First-principles data

Within r2SCAN, Y3MgZn [No. 63] is found to have an electrons outside the atoms per formula unit of 0.16.